ZrO2, polar orthorhombic phase (Pca21), (011) film, ε_biax = +3%, homogeneous ferroelectric switching with a tetragonal intermediate structure by r²SCAN+rVV10 (remark: the tetragonal structure is distorted) => mean displacement of the anion sublattice relative to the cation sublattice 0.496 Å, anion effective charge Z_eff averaged over its displacement -1.92 e
bare ruthenium (0001) substrate, band of the C-O stretch of CO bonded to Ru (one mode per cell) at the reacting site after the step Ni(CO)4 → Ni(CO)3* + CO*, supercell cross-section 1.0 nm² by DFT-PBEsol (remark: not checked against measurements; the product may have lower forms) => IIR per cell (E ⊥ surface) 86 km/mol
dimer-reconstructed Si(100)-(2×1) surface with each dimer atom capped by one F, etch step (*Si)SiF3 + Br(g) → *Si• + SiBrF3(g) (Br• breaking the last Si-Si back bond; once the site has reacted with 2 F2), 1.18 nm^2 surface supercell by transition-state theory on HSE06-D3(BJ)//r²SCAN+rVV10 (remark: this method missed its lab check on barriers; a barrierless path may exist; its electronic state is in doubt; semilocal DFT tends to lower or remove radicals' barriers; without the halogen atom's spin-orbit coupling) => log10 of the rate per vacant site in s⁻¹ for barrier crossing from the gas phase, 1 Torr and 25 °C -2.9, log10 of the rate per vacant site in s⁻¹ for barrier crossing from the gas phase, 1 Torr and 250 °C 0.0, log10 of the rate per vacant site in s⁻¹ for barrier crossing from the gas phase, 1 Torr and 600 °C 1.7
amorphous InZnO_x (In/Zn = 1/3), Zn atom (bonded to 4 O; 2.44 Å from the defect) (the lower in shift of 2 such) at an O vacancy holding two H (charge +2; as one H on metal and a hydroxyl; the missing O was bonded to 3 In and 1 Zn; nearest metals Zn at 1.7 Å, In at 2.0 Å, In at 2.6 Å, In at 3.0 Å and In at 3.6 Å) by DFT (r2SCAN) (remark: not checked against measurements; a learned potential made the glass; without the cell's charged background, about 0.2 eV higher per unit of positive charge; with the core hole its sign may differ) => Zn 1s XPS binding energy shift (initial-state approximation) referenced to the mean of all Zn sites in the defect-free film 0.26 eV, initial-state Zn 1s core-level shift (CLS) from the same atom's binding energy in the pristine structure 0.39 eV
gas-phase dissociation MnCp(CO)(OH2)⁺ → Mn(CO)(OH2)⁺ + Cp by ωB97M-V//ωB97X-D3(BJ) (remark: not checked against measurements) => dissociation energy D_0 3.44 eV
rock-salt AlN with 6.25% of the cations replaced by Ca and 2.08% of the N atoms removed for charge neutrality, fully relaxed Al45Ca3N47 supercell, one special quasi-random structure by DFT (r2SCAN) (remark: not checked against measurements) => unit-cell parameter a 4.106 Å
amorphous Ru50Zr50 with one Ru atom replaced by Sn, unweighted average over sites by DFT (r2SCAN) (remark: not checked against measurements; a learned potential made the glass; sites were chosen for an easy hop of the host's atom) => vacancy-mediated migration barrier into an adjacent Ru vacancy 0.94 eV
a single W adatom on Mo(110) with Ga in a quarter of its top layer by transition-state theory on PBEsol with r²SCAN+rVV10's prefactor (remark: not checked against measurements; the added element's arrangement is assumed; the prefactor is assumed, and may be tenfold off) => adatom-surface atom exchange rate per path at 25 °C 1.1e-05 s⁻¹, adatom-surface atom exchange rate per path at 100 °C 0.031 s⁻¹, adatom-surface atom exchange rate per path at 250 °C 260 s⁻¹, adatom-surface atom exchange rate per path at 400 °C 39000 s⁻¹
ZrC [Fm-3m], Mn on C's site by DFT (r2SCAN) (remark: not checked against measurements) => heat of solution of manganese (references: bulk Mn, diamond-phase carbon) 5.76 eV
reaction of WF6(g) with 3/4 Si2H6(g) to give W(s), 3/2 SiF4(g) and 9/4 H2(g) by RPBE//rev-vdW-DF2 (remark: this method missed its lab check, putting depositions too far uphill) => ΔE_elec of reaction -4.55 eV, thermodynamic driving force as ΔG of reaction at 200 °C, each gas at 1 bar -5.60 eV, thermodynamic driving force as ΔG of reaction at 300 °C, each gas at 1 bar -5.80 eV, thermodynamic driving force as ΔG of reaction at 400 °C, each gas at 1 bar -6.00 eV
Pt2Si [I4/mmm], free-standing 1.83 nm thick (112) film, 9 atomic layers, 300 K, current along [11-1] by RPBE on rescaled r²SCAN geometries (remark: not checked against measurements) => conductance per unit width in the ballistic limit (Fermi energy shifted by -0.2 eV) 11.7 G₀/nm, conductance per unit width in the ballistic limit (Fermi energy shifted by -0.1 eV) 11.8 G₀/nm, conductance per unit width in the ballistic limit (Fermi energy shifted by +0.1 eV) 13.6 G₀/nm, conductance per unit width in the ballistic limit (Fermi energy shifted by +0.2 eV) 13.6 G₀/nm
amorphous GaZnO_x (Ga/Zn = 5/1), O atom (bonded to 3 Ga; to 2 Ga and 1 Zn without the defect; 3.23 Å from the defect) at interstitial H (charge -1; as a hydroxyl; nearest metals Ga at 2.4 Å, Ga at 2.5 Å, Ga at 2.5 Å, Ga at 2.6 Å and Zn at 2.6 Å) by HSE06 on r²SCAN geometries (remark: such values missed their lab check; a learned potential made the glass; metals trap two of the electrons; includes a lasting rearrangement of the glass) => ¹⁷O quadrupole coupling constant (C_Q) 5.82 MHz
Nb monomer at an A step (square microfacet) on Pd(111) by RPBE (remark: the adatom is metastable, as it's lower once it enters or rearranges the surface; the program warned about an electronic state; the slab's magnetism may be an artefact) => adsorption energy difference between the foot of the step and the terrace (step minus terrace, negative if the step is favored) -1.331 eV
bare β-Ga2O3(010), Ta atom (in Cl4Ta; bonded to 4 Cl, and to 2 O of the surface) of reacted TaCl5 (split into Cl4Ta (on Ga and O) and Cl (on Ga)), coverage 0.73 per nm² by PBEsol ΔSCF on r²SCAN+rVV10 geometries (remark: its lab check passed, but had no case like this; the surface is metastable, as it has a lower form; its calibration, in a metal, may not carry over; other products may be lower; less sure, as electrons probably drifted into a level that the hole pulls down; less sure for a transition metal in a compound) => Ta 4f7/2 core-level binding energy (CLBE, from the surface's pre-adsorption vacuum level, aligned to one measured peak) 31.84 eV
zincblende indium(III) phosphide, defect pair of carbon on the phosphorus site and a phosphorus monovacancy (C_P–V_P), charge +1, spin 1/2, about Cs symmetry, nucleus: In with 4 P at 2.55 to 2.60 Å, 8.4 Å from the atom with the most spin, mean of 2 alike by r²SCAN on HSE06 geometries (remark: this charge is never the stable one) => net unpaired spin inside the atomic Voronoi polyhedron 0.004 electrons
amorphous In-Ga-Zn-O (In:Ga:Zn = 1:3:6), O atom (neighbours Ga at 1.84 Å (which has 4 O), Zn at 1.94 Å (4 O), Zn at 1.98 Å (3 O), Zn at 2.30 Å (4 O); 2.55 Å from the defect) at interstitial H (charge -1; as H on metal; nearest metals Zn at 1.7 Å, Zn at 1.7 Å, Ga at 2.9 Å, Zn at 3.1 Å and Ga at 3.4 Å) by DFT (r2SCAN) (remark: not checked against measurements; a learned potential made the glass; usually not the lowest form at this charge; without the cell's charged background, about 0.2 eV higher per unit of positive charge; with the core hole its sign may differ) => O 1s XPS binding energy shift (initial-state approximation) referenced to the mean of all O sites in the defect-free film -0.07 eV, initial-state O 1s core-level shift (CLS) from the same atom's binding energy in the pristine structure -0.74 eV
gas-phase abstraction pathway from WBr5 + GeH3 to WBr4 + GeH3Br by CCSD(T)//ωB97X-D3(BJ) (remark: the same calculation in ωB97M-V missed its lab check on transition metals' reaction enthalpies; strong spin-orbit coupling is left out) => molar reaction enthalpy ΔrH at T = 298 K -162.9 kJ mol⁻¹
beta-silicon carbide, defect pair of boron on the silicon site and boron on the silicon site (B_Si–B_Si), 3C polytype, charge -1, Cs symmetry, local vibrational mode: the 4th highest of 4, in a phonon gap by DFT (r2SCAN) (remark: its lab check passed, but had no case like this) => Δω_harm (¹¹B → ¹⁰B, both defect B atoms) 6.6 1/cm
H-terminated Si(001)-(2×1) under −1.5% in-plane strain, neutral Pb atom on Si's site, periodic surface cell, 2.29 nm² by ωB97M-V//r²SCAN+rVV10 (remark: r2SCAN+rVV10 missed its lab check) => segregation energy from layer 9 to layer 6, negative if favorable -0.02 eV
amorphous In-Ga-Zn-O (In:Ga:Zn = 3:1:1), In atom (bonded to 6 O; 2.60 Å from the defect) at interstitial H (charge +1; as a hydroxyl; nearest metals In at 2.6 Å, Ga at 2.7 Å, In at 2.7 Å, In at 2.9 Å and In at 3.0 Å) by LAK on r²SCAN geometries (remark: such values missed their lab check, which had only other elements; a learned potential made the glass) => indium-115 quadrupolar coupling C_Q -178 MHz
BN [F-43m], Cu on B's site, charge +1, spin 3/2, about Td symmetry, nucleus: Cu with 4 N at 1.80 Å, part of the defect and with the most spin by PBEsol on HSE06 geometries (remark: transition-metal guests' couplings missed their lab check; the orbital term is left out, and may be large) => ⁶³Cu anisotropic hyperfine constant b (A∥ = a + 2b) 0.00 MHz
amorphous InGaZnO4, Zn atom (with a share of the trapped electrons; neighbours O at 1.94, 2.01 and 2.20 Å; nearest metal In at 2.65 Å; 1.89 Å from the defect) at an O vacancy holding one H (charge -1; as H on metal; the missing O was bonded to 2 In, 1 Ga and 1 Zn; nearest metals In at 1.8 Å, Zn at 1.9 Å, Ga at 2.3 Å, In at 2.6 Å and Zn at 3.0 Å) by HSE06 on r²SCAN geometries (remark: such values missed their lab check; a learned potential made the glass; it may ionize in a larger cell; metals trap two of the electrons, and in HSE06 such forms are almost never as stable as charge +1) => ⁶⁷Zn quadrupolar coupling constant C_Q 21.6 MHz, η (EFG) 0.79
2H-WSe2 [P63/mmc], Cl on Se's site, 2H polytype, at the measured lattice, charge +1, C3v symmetry by DFT (r2SCAN) => average Cl–W bond length over 3 bonds to the defect Cl 2.466 Å, total spin magnetic moment 0 μB
antipolar orthorhombic (Pbca) Hf0.25Zr0.75O2 with Mg on 3.12% of the cation sites and compensating vacancies on 1.56% of the O sites, stress-free, one quasi-random Zr24Hf7MgO63 cell by r²SCAN+rVV10 => crystal volume per cation-sublattice site 33.47 Å3
monoclinic-phase HfO2 (P21/c) with 3.12% of anion sites occupied by N and 3.12% by F, variable-cell relaxation to zero stress, Hf32O60N2F2 supercell by HSE06 on r²SCAN+rVV10 geometries (remark: not checked against measurements) => total energy difference with respect to the polar Pca2_1 polymorph -76.9 meV per formula unit
antipolar orthorhombic (Pbca) HfO2 doped with 6.25 cat.% Ca, charge-compensated by oxygen vacancies on 3.12% of the O sites, in-plane cell vectors of the polar phase's (001) plane scaled by -2% biaxial strain, own orientation of lowest energy, one special quasi-random Hf30Ca2O62 cell by DFT (r2SCAN) (remark: not checked against measurements) => energy above the polar Pca2_1 film -47.9 meV per formula unit
β-Si3N4 [P63/m], Hf on Si's site next to Mg on Si's site, in its lowest form at each charge by hybrid DFT (HSE06) (remark: not checked against measurements) => defect relaxation volume for q = 0 18.2 Å3, strain derivative of the formation energy in charge state 0 under tensile biaxial strain in the (001) plane -615 meV/%, rate of change of the formation energy with uniaxial-stress tensile strain along [100], q = 0, lowest value over orientations -310 meV/%, strain sensitivity of the defect formation energy under [100] uniaxial tensile stress, signed maximum over orientations (q = 0) -108 meV/%
rocksalt magnesia, defect pair of lithium on the magnesium site and sodium on the magnesium site (Li_Mg–Na_Mg), most stable geometry for each charge state by HSEsol (remark: not checked against measurements) => trap level Et − Ev (0/-1) 0.54 eV, d(ET − EV)/dp, 0/-1 level 0 meV/GPa, pressure coefficient of the energy separation from the (0/-1) level up to the CBM 64 meV/GPa
V_O+N near the a-Al2O3/ZnO(11-20) interface, at a depth of 0.5 Å in amorphous Al2O3 from interface 1 by hybrid DFT (HSE06) (remark: one site in one model; the glass itself may hold the carrier; the defect moves or rebonds away from this site; includes a wider rearrangement of the stack; this method missed its lab check) => (+5/+3) charge transition level above the VBM of ZnO 0.39 eV
adsorbed Mn monomer on Ti(0001) stretched biaxially by 3% by DFT-PBEsol (remark: not checked against measurements; functionals disagree on its spin) => exchange diffusion barrier with a surface atom 0.337 eV
gas-phase oxygen atom transfer reaction Ru(CH2CHCHCH2)(CO)2 + N2O → RuO(CH2CHCHCH2)(CO)2 + N2 by transition-state theory with Eckart tunneling on ωB97M-V//ωB97X-D3(BJ) (remark: this method missed its lab check on rates; a far lower saddle may exist) => log10 of the bimolecular rate constant in cm³/(molecule·s) at 100 °C (high-pressure limit) -30.0, log10 of the bimolecular rate constant in cm³/(molecule·s) at 200 °C (high-pressure limit) -26.5, log10 of the bimolecular rate constant in cm³/(molecule·s) at 300 °C (high-pressure limit) -24.2, log10 of the bimolecular rate constant in cm³/(molecule·s) at 400 °C (high-pressure limit) -22.5
amorphous InZnO_x (In/Zn = 1/2), hydroxyl's O at interstitial H (charge +1) by r²SCAN with a full core hole (remark: such values missed their lab check; a learned potential made the glass; some sites aren't minima in HSE06; some sites include a lasting rearrangement of the glass) => 3-site mean of the normalised first moment M1/M0 of the O K-edge XAS for absorbers bonded to 2 In (528–548 eV integration window, 1 eV broadening, calibrated against the measured ZnO peak) 539.28 eV, center of gravity of the O K-edge absorption between 528 and 548 eV, averaged over the 6 sites with 2 In and 1 Zn nearest neighbors (1 eV broadening, calibrated against the experimental ZnO peak) 539.51 eV, center of gravity of the O K-edge absorption between 528 and 548 eV, averaged over the 9 sites with 1 In and 2 Zn nearest neighbors (1 eV broadening, calibrated against the experimental ZnO peak) 539.30 eV, 6-site mean of the normalised first moment M1/M0 of the O K-edge XAS for absorbers bonded to 3 Zn (528–548 eV integration window, 1 eV broadening, calibrated against the measured ZnO peak) 539.80 eV, site-averaged O K-edge onset shift ΔE_onset (27 sites, relative to the same atom in the defect-free cell) 1.75 eV, O K-edge XANES onset shift vs. the same atom without the defect (min of 27 sites) 1.11 eV